transition-state theory on rev-vdW-DF2//r²SCAN+rVV10 predicts that (cyclopentadienyl)tris(dimethylamido)hafnium adsorbed on a full inhibitor layer of butanoic acid (bound by nPrCOOH + OH* → C4H7O2* + H2O; 5.0 per nm²), less one molecule per cell, on amorphous HfO₂ with 6.7 OH/nm² (1.19 nm² supercell) (remark: not checked against measurements; one patch of a glass that a learned potential made; with estimated vibrations) has an activation energy of non-dissociative desorption at 250 °C (Arrhenius) of 0.69 eV, a lg(k_des/s⁻¹), molecular desorption, T = 150 °C of 10.8 and a lg(k_des/s⁻¹), molecular desorption, T = 250 °C of 12.4.